amorphous Ta2O5 with 4.7 OH per nm², reaction [C2H5O]* + Ru(tmm)(CO)3 → [C2H5O]Ru(tmm)(CO)2* + CO (Ru(tmm)(CO)3 = tricarbonyl(trimethylenemethane)ruthenium) at a full inhibitor layer of ethanol (bound by EtOH + OH* → C2H5O* + H2O; 4.7 per nm²), 1.27 nm² cell / r²SCAN+rVV10 (remark: not checked against measurements; from a constrained structure, not a true saddle; one patch of a glass that a learned potential made; the slab has a lower form; the true top may be higher) / transition-state energy (relative to the separated reactants): 1.58 eV / activation barrier (from the adsorbed state): 2.10 eV
Ru (0001), bare, reaction Ru(dmbd)(CO)3 → C9H9O3Ru* + H* (by C-H scission; Ru(dmbd)(CO)3 = tricarbonyl(2,3-dimethylbutadiene)ruthenium) at a full inhibitor layer of acetylacetone (enol) (bound by Hacac → C5H7O2* + ½ H2; 2.5 per nm²), less one molecule per cell,, 1.57 nm² cell / optB88-vdW//r²SCAN+rVV10 (remark: not checked against measurements; the inhibitors move aside, over an unknown barrier) / transition-state energy (relative to the separated reactants): -0.48 eV / activation barrier (from the adsorbed state): 0.42 eV / shift of the transition-state energy by the inhibitor (inhibited less uninhibited surface, each at its best site): 2.39 eV / reaction energy (from the separated reactants to the adsorbed products): -1.22 eV
amorphous SiO2 with 4.1 OH/nm², reaction O-H* + Hf(NEtMe)4 → O-Hf(NEtMe)3* + HNEtMe (Hf(NEtMe)4 = tetrakis(ethylmethylamido)hafnium) at a full inhibitor layer of butylphosphonic acid (bound by BuPO3H2 + OH* → PC4H10O3* + H2O; 3.4 per nm²), 1.45 nm² cell / r²SCAN+rVV10 (remark: not checked against measurements; from a constrained structure, not a true saddle; one patch of a glass that a learned potential made; the slab has a lower form) / transition-state energy (relative to the separated reactants): 4.27 eV / activation barrier (from the adsorbed state): 5.23 eV
amorphous MoO3, OH coverage 4.1 nm⁻² (native MoOx model), reaction [C4H9S]* + MoCl5 → Cl* + [C4H9S]MoCl4 at a full inhibitor layer of butanethiol (bound by BuSH + OH* → C4H9S* + H2O; 4.1 per nm²), 1.46 nm² cell / HSE06-D3(BJ)//r²SCAN+rVV10 (remark: not checked against measurements; a lower path may exist; from a constrained structure, not a true saddle; one patch of a glass that a learned potential made) / transition-state energy (relative to the separated reactants): 0.82 eV / activation barrier (from the adsorbed state): 1.72 eV
amorphous Al2O3 with 7.2 OH/nm², reaction [C2H5O]* + Ru(tmm)(CO)3 → [C2H5O]Ru(tmm)(CO)2* + CO (Ru(tmm)(CO)3 = tricarbonyl(trimethylenemethane)ruthenium) at a full inhibitor layer of ethanol (bound by EtOH + OH* → C2H5O* + H2O; 5.4 per nm²), less one molecule per cell,, 1.11 nm² cell / r²SCAN+rVV10 (remark: not checked against measurements; a spectator ligand has slipped on or left its metal; from a constrained structure, not a true saddle; one patch of a glass that a learned potential made; the slab has a lower form; the true top may be higher) / transition-state energy (relative to the separated reactants): 1.60 eV / activation barrier (from the adsorbed state): 2.34 eV
amorphous SiBCN network in which 8% of the atoms are hydrogen (simulation cell Si28B24N54C8H10), reaction B-N + H2O → B-OH + H-N of one molecule with one B-N bond, at one 1.51 Å bond picked as typical, with the attacked B bonded to 2 N and 1 C, and the leaving N to 1 B and 2 Si at angles of 124° and 140° to the bond / r²SCAN on r²SCAN+rVV10 geometries (remark: barely checked against measurements; the glass is a bond-switching model; this glass's gap and easiest reactions may be those of defects; probably about 0.2 eV too low, to judge by coupled cluster on molecules) / transition-state energy (relative to the free gas and the empty glass): 1.09 eV / activation barrier (from the molecule's lowest state beside the bond): 1.42 eV
amorphous HfO2 with 6.7 OH per nm², reaction O-[C3H9Si]* + HfI4 → O-HfI3* + [C3H9Si]I at a full inhibitor layer of (dimethylamino)trimethylsilane (bound by SiMe3(NMe2) + H* → SiC3H9* + C2H7N; 2.5 per nm²), 1.19 nm² cell / ωB97M-V//r²SCAN+rVV10 (remark: not checked against measurements; from a constrained structure, not a true saddle; one patch of a glass that a learned potential made) / transition-state energy (relative to the separated reactants): -0.55 eV / activation barrier (from the adsorbed state): 0.91 eV
Mo (110), bare, reaction [C4H10N]* + MoCl5 → Cl* + [C4H10N]MoCl4* at a full inhibitor layer of butylamine (bound by BuNH2 → C4H10N* + ½ H2; 5.9 per nm²), less one molecule per cell,, 1.54 nm² cell / r²SCAN+rVV10 (remark: not checked against measurements; the top may be a constrained point on the way into the layer) / transition-state energy (relative to the separated reactants): -1.62 eV
hydrogenated amorphous silicon carbonitride (SiCN:H) with 39% H (modelled as Si36N22C28H54), reaction Si-N + H2S → Si-SH + H-N of one molecule with one Si-N bond, at one 1.81 Å bond picked as typical, with the attacked Si bonded to 1 H, 1 N and 2 C, and the leaving N to 3 Si at angles of 109° and 123° to the bond / r²SCAN on r²SCAN+rVV10 geometries (remark: barely checked against measurements; the glass is a bond-switching model; probably about 0.2 eV too low, to judge by coupled cluster on molecules; includes a lasting rearrangement of the glass) / transition-state energy (relative to the free gas and the empty glass): 1.52 eV
hydroxylated monoclinic ZrO2(-111), with 4.5 bridging OH per nm², reaction O-H* + Ru(EtCp)2 → O-Ru(EtCp)* + EtCpH (Ru(EtCp)2 = bis(ethylcyclopentadienyl)ruthenium) at a full inhibitor layer of trimethoxy(propyl)silane (bound by Si(nPr)(OMe)3 + H* → SiC5H13O2* + CH4O; 2.3 per nm²), less one molecule per cell,, 1.33 nm² cell / r²SCAN+rVV10 (remark: not checked against measurements) / transition-state energy (relative to the separated reactants): 1.79 eV / activation barrier (from the adsorbed state): 2.99 eV / shift of the transition-state energy by the inhibitor (inhibited less uninhibited surface, each at its best site): 1.00 eV / reaction energy (from the separated reactants to the adsorbed products): 1.26 eV / reaction energy (from the separated reactants to the separated products): 0.96 eV
Cu (111), bare, reaction [C4H9S]* + AlMe3 → Me* + [C4H9S]AlMe2 (AlMe3 = trimethylaluminium) at a full inhibitor layer of butanethiol (bound by BuSH → C4H9S* + ½ H2; 6.1 per nm²), less one molecule per cell,, 1.48 nm² cell / optB88-vdW//r²SCAN+rVV10 (remark: not checked against measurements) / transition-state energy (relative to the separated reactants): 0.71 eV / activation barrier (from the adsorbed state): 1.29 eV / reaction energy (from the separated reactants to the adsorbed products): 0.10 eV / reaction energy (from the separated reactants to the separated products): 0.95 eV
amorphous Si3N4 film surface with NH2 and NH site densities of 4.3 and 4.3 nm⁻², respectively, reaction [C2H3O2]* + Ti(NMe2)4 → NMe2* + [C2H3O2]Ti(NMe2)3 (Ti(NMe2)4 = tetrakis(dimethylamido)titanium) at a full inhibitor layer of acetic acid (bound by AcOH + NH2* → C2H3O2* + NH3; 4.3 per nm²), less one molecule per cell,, 1.16 nm² cell / r²SCAN+rVV10 (remark: not checked against measurements; its edge-sharing tetrahedra may be unusually reactive; one patch of a glass that a learned potential made; the slab has a lower form) / transition-state energy (relative to the separated reactants): 1.94 eV / activation barrier (from the adsorbed state): 2.82 eV / reaction energy (from the separated reactants to the adsorbed products): -1.17 eV / reaction energy (from the separated reactants to the separated products): -0.75 eV
clean TiN(100) surface, reaction MoCp2H2 → MoH2(C5H5)* + C5H5* (MoCp2H2 = bis(cyclopentadienyl)dihydridomolybdenum) at a full inhibitor layer of bis(dimethylamino)dimethylsilane (bound by SiMe2(NMe2)2 → SiC4H12N* + C2H6N*; 1.1 per nm²), 1.78 nm² cell / rev-vdW-DF2//r²SCAN+rVV10 (remark: not checked against measurements) / transition-state energy (relative to the separated reactants): 1.98 eV / shift of the transition-state energy by the inhibitor (inhibited less uninhibited surface, each at its best site): 3.66 eV / reaction energy (from the separated reactants to the adsorbed products): 0.22 eV
hydrogenated amorphous silicon carbonitride (SiCN:H) with 21% H (modelled as Si46N32C26H28), reaction Si-H + HF → Si-F + H2 of one molecule with one Si-H bond, at one 1.47 Å bond picked for a low transition state, with the attacked Si bonded to 1 H, 2 N and 1 C, and the leaving H to 1 Si / r²SCAN on r²SCAN+rVV10 geometries (remark: barely checked against measurements; the glass is a bond-switching model; other bonds change too; this glass's gap and easiest reactions may be those of defects; probably about 0.2 eV too low, to judge by coupled cluster on molecules; the highest of 3 saddles; the H passes by way of another atom; a higher saddle may lie on the way) / transition-state energy (relative to the free gas and the empty glass): 0.64 eV / activation barrier (from the molecule's lowest state beside the bond): 0.65 eV
non-crystalline Zn2SiO4, reaction Si-O + H2O → Si-OH + H-O of one molecule with one Si-O bond, at one 1.65 Å bond picked as typical, with the attacked Si bonded to 4 O, and the leaving O to 1 Si and 2 Zn at angles of 117° and 134° to the bond / rev-vdW-DF2 on r²SCAN+rVV10 geometries (remark: barely checked against measurements; a learned potential made the glass; other bonds change too; probably about 0.2 eV too low, to judge by coupled cluster on molecules; the search is unsure in glasses with a metal; the highest of 2 saddles) / transition-state energy (relative to the free gas and the empty glass): 1.53 eV
W (110), bare, reaction [C4H7O]* + MoOCl4 → Cl* + [C4H7O]MoOCl3* at a full inhibitor layer of butanal (bound by butanal → C4H7O* + ½ H2; 4.0 per nm²), 1.48 nm² cell / rev-vdW-DF2//r²SCAN+rVV10 (remark: not checked against measurements; the top may be a constrained point on the way into the layer) / transition-state energy (relative to the separated reactants): -0.78 eV